First-principles data

## LaZnSbO (R-3m, #166)
DFT (r2SCAN) results
hole eff. mass (ab plane): 0.29 m_0
m_h* (∥ c): 2.4 m_0

## MgAu5Ga (P4/mmm, #123)
DFT (r2SCAN) results
elastic constant C11: 148 GPa
elastic constant C12: 102 GPa
elastic constant C13: 109 GPa
elastic constant C33: 150 GPa
elastic constant C44: 33.8 GPa
elastic constant C66: 15.7 GPa